At the PET-OMAD-S (machine-learned potential) level, AgCuMgS2 in #49 (1.5 GPa) shows a softest optical mode frequency at q = 0 (negative if unstable) of 29.09 cm⁻¹.
According to DFT-LDA, K3AuS2 in R-3c has a cell volume per atom of 29 Å^3/atom.
According to HSE06 hybrid DFT, Cu8Ru in #139 has a N(E) within ~0.2 eV of EF of 0.368 states/eV per atom.
According to HSE06 hybrid DFT, AlGa5In2P8 in #156 has a CBM effective mass of 0.20 m₀.
According to HSE06 hybrid DFT, MoV in #129 (SL with (m, n) = (2, 2)) has a cell volume per atom of 14 Å^3/atom.
According to PET-OMat-S (machine-learned potential), CTa2Zn in #160 has a softest optical mode frequency at q = 0 (negative if unstable) of 98.64 cm⁻¹.
At the HSE06+BSE level, Cl6CsInK2 in #146 ((0001) biaxial strain, ε = -1%) shows a binding energy E_bind of the lowest momentum-direct exciton of 1.979 eV, an E_opt (first bright exciton) of 3.787 eV and a n(589 nm) with excitonic effects of 1.735.
At the SCAN+rVV10 level, magnesium metasilicate post-perovskite (uniaxial [010] strain of -1%) shows a total energy per atom referenced to zero strain of 1.174 meV per atom and a uniaxial stress (tension positive) of -4.267 GPa.
According to MACE-MPA-0 (machine-learned potential), BaHfS3 in R-3c has a ΔHf of -1.8 eV/atom.
According to r2SCAN meta-GGA, K3ClBr2 in P-3m1 (at 2 GPa) has a static dielectric constant κ of 4.
At the PET-MAD-S 1.6 (machine-learned potential) level, As4Ga3In2Sb in #160 (in the In2Ga3P4Sb lattice) (remark: without LO-TO splitting) shows a highest Γ-point phonon frequency of 292 cm⁻¹.
Experiment gives Ge (Fd-3m) a longitudinal speed of sound of 5400 m/s (low frequency) and a transverse speed of sound of 3.1 km/s (293 K). Experiment gives Ge (phase not stated) a Debye temperature of 374 K (low-temperature value). According to DFT (PBEsol), Ge in P42/mnm has a speed of sound (longitudinal, polycrystalline) of 4.716 km/s, a transverse acoustic velocity vT in polycrystalline form of 2.722 km/s and a θD from the mean sound velocity of 304.0 K.
According to BEEF-vdW, In4S2Se3 in #12 has a theoretical energy gap of 0.0 eV.
At the SCAN level, Ge2Pb3Si4Sn3 in #8 shows a N(E) within ~0.4 eV of EF of 0.066 states/eV per atom.
At the rev-vdW-DF2 level, GeMn2 in #194 ((0001) biaxial strain, ε = -0.5%) shows a N(E) within ~0.2 eV of EF of 0.966 states/eV per atom, a DOS spin polarization near EF of -20.87 %, a largest on-site spin moment of 2.213 μ_B, a total energy per atom referenced to zero strain of 0.994 meV per atom and an average in-plane stress (σxx + σyy)/2 (tensile > 0) of -2.156 GPa.
At the mBEEF level, Cd3SnTe4 in I-42m shows a CBM effective mass of 0.28 m₀.
At the DFT (PBEsol) level, GaLuSSe2TeZn in #1 shows a calculated density of 5.698 g/cm3, an average nearest-neighbor distance of 2.408 Å, a lattice parameter a of 6.142 Å, a length of lattice vector b of 6.163 Å, a unit cell dimension c of 6.424 Å and an average distance from the Lu site to its 4 nearest neighbors of 2.752 Å.
At the AM05 level, CuHfInIr in #216 shows a ΔHf of -0.4 eV/atom.
At the HISS level, Au5Pt3 in #166 shows a theoretical energy gap of 0.0 eV.
According to DFT (PBEsol), Al3Rh2Ti in #123 has a softest optical mode frequency at q = 0 (negative if unstable) of 116.6 cm⁻¹, a phonon contribution to the basal-plane electrical resistivity at room temperature of 16.47 μΩ-cm, a phonon-induced electrical resistivity in the c direction at room temperature of 19.22 μΩ-cm, a dimensionless electron–phonon coupling λel-ph of 0.214 and an electron mean free path at room temperature of 10.96 nm.
At the r2SCAN meta-GGA level, NbTiN in P31m (remark: doubtful) shows a phonon contribution to the basal-plane electrical resistivity at room temperature of 72.43 μΩ-cm, a phonon-induced electrical resistivity in the c direction at room temperature of 56.89 μΩ-cm, a dimensionless electron–phonon coupling λel-ph of 0.290 and an electron mean free path at room temperature of 5.143 nm.
According to r2SCAN meta-GGA, OSSb2Se in #1 (remark: without LO-TO splitting) has a highest Γ-point phonon frequency of 589 cm⁻¹.
According to r2SCAN+rVV10, Al3Ca3CoCu2Sr3 in #8 (2 GPa) has a theoretical energy gap of 0.0 eV.
At the DFT (PBEsol) level, MoRu2W in #65 shows a N(E) within ~0.2 eV of EF of 0.998 states/eV per atom, a Fermi velocity averaged over the Fermi surface of 5.133 10⁵ m/s, a G_VRH of 134.5 GPa, an isotropic Young's modulus in the Voigt–Reuss–Hill (VRH) scheme of 353.4 GPa, a free-carrier plasma energy averaged over all directions of 8.567 eV and a direction-averaged ρλ of 4.543 10⁻¹⁶ Ω m².